Task: estimate the PBEsol result for the point defect V_Ta^{0} in HfTa2Si2 (space group P4/mbm) (30-atom cell, from the pure elements).
Answer: defect formation enthalpy ΔHf 3.0 eV

Task: estimate the r2SCAN result for the point defect V_Ga^{0} in Ca2Pd3Ga (space group R-3m) (24-atom cell).
Answer: electronic density of states near the Fermi level (within about 0.4 eV) 0.355 states/eV per atom

Task: estimate the AM05 result for a neutral Pt-on-W antisite in W2RuPt (space group I4/mmm) (32-atom cell, from the pure elements) (remark: doubtful: it includes the strain energy of another functional's geometry).
Answer: defect formation enthalpy ΔHf 0.1 eV

Task: estimate the r²SCAN+SOC result for the (11-20) surface of Sc2SbSe (space group P-6m2) (3.9 Å film).
Answer: work function 4.3 eV

Task: estimate the EAM (force field) result for Ti4NiAg (space group P4/mmm).
Answer: isotropic shear modulus μ (Hill approximation) 34.28 GPa, aggregate Young's modulus Y (VRH) 92.69 GPa, elastic constant C11 141.8 GPa, elastic constant C12 68.70 GPa, elastic constant C13 99.46 GPa and elastic constant C33 124.8 GPa

Task: estimate the DD-r²SCANH result for a neutral La-on-Ba antisite in Ba2LaTaO6 (space group R-3) (30-atom cell) (remark: doubtful).
Answer: total spin moment per cell 1 μ_B

Q: What does AM05 give for the point defect Rh_Si in chalcopyrite CdSiAs2 (1 in 8) (remark: doubtful)?
A: The total spin moment per cell is 0.394 μ_B and the maximum site-projected spin moment is 0.121 μ_B.

Q: What does LDA give for the (11-20) surface of YZrN2 (space group R-3m) (13.2 Å film) (remark: doubtful: it includes the strain energy of another functional's geometry)?
A: The surface energy γ is 2.9 J/m^2.

Q: What does r²SCAN+rVV10 give for CaScPt2Al (space group I-4m2)?
A: The electronic density of states near the Fermi level (within about 0.4 eV) is 0.525 states/eV per atom.

Task: estimate the r2SCAN result for the (10-10) surface of Y4Ag2ZnAl (space group R-3m) (5.8 Å film).
Answer: mean distance to the closest neighbouring atom 2.946 angstrom, distance between the top and bottom atomic planes of the slab 4.412 angstrom and shortest nearest-neighbor distance 2.860 angstrom

Task: estimate the HSE06 result for a freestanding sheet of WReS3Se.
Answer: electronic density of states near the Fermi level (within about 0.4 eV) 0.323 states/eV per atom

Q: What does r2SCAN give for Ag2ClI (space group I-42d)?
A: The me* is 0.25 m0.

Q: What does LDA give for the point defect V_N^{0} (site 1 of 4) in Al3N2P (space group Cm) (36-atom cell)?
A: The computed energy gap between occupied and unoccupied states is 0.000 eV.

Task: estimate the HISS result for the (11-20) surface of PtAg3 (space group R-3m) (4.2 Å film).
Answer: electronic density of states near the Fermi level (within about 0.2 eV) 0.452 states/eV per atom

Task: estimate the r2SCAN result for ZrMoN2 (space group P31m).
Answer: a-axis length 5.261 angstrom and c 5.858 angstrom

Q: What does PBEsol+D3 give for the (1 0 0) surface of In3P2As (space group C2) (6.3 Å film)?
A: The electron affinity is 4.5 eV.

Q: What does PBEsol give for the (11-20) surface of Ag3Cu (space group R-3m) (4.2 Å film)?
A: The work function is 4.4 eV.

Task: estimate the rVV10 result for a freestanding sheet of In2HfSe3 (space group P2_1/m) (1 layer).
Answer: direction-averaged hole mass mh (harmonic mean) 0.449 m0

Q: What does r²SCAN-L give for the point defect V_Ti^{0} (11-fold site) in Ti2Si (space group P31m) (27-atom cell)?
A: The electronic density of states near the Fermi level (within about 0.4 eV) is 0.867 states/eV per atom.

Task: estimate the PET-OMAD-S (machine-learned potential) result for the point defect Zn_Al (site 7 of 7) in Ti5Al11 (space group P4mm) (1 in 22).
Answer: substitution energy 0.3 eV

Task: estimate the PBEsol result for the (100) surface of ScCo4Sb2 (space group P42/mnm) (3.6 Å film).
Answer: surface energy γ 1.6 J/m^2

Task: estimate the PBEsol result for Ag5Cu (space group P-3m1).
Answer: electronic density of states near the Fermi level (within about 0.2 eV) 0.271 states/eV per atom

Task: estimate the PET-MAD-S 1.6 (machine-learned potential) result for Mg3Hf2TaN6 (space group C2/m).
Answer: isotropic shear modulus μ (Hill approximation) 145.1 GPa, aggregate Young's modulus Y (VRH) 349.8 GPa, Poisson's ratio νH in the Hill approximation 0.206, longitudinal sound speed in the polycrystalline material 6.667 km s⁻¹, vt (polycrystal) 4.058 km s⁻¹ and Debye temperature (elastic) 601.7 K

Task: estimate the r2SCAN result for the (0 0 1) surface of Mo3Zn2N (space group P4_132) (5.0 Å film).
Answer: surface energy γ 2.5 J/m^2